First-principles data

| Compound | Space group | Case | Method | Cell volume per atom [Å³/atom] |
|---|---|---|---|---|
| cubic TlMgF3 | Pm-3m, #221 | at 4 GPa | r²SCAN | 13.0 |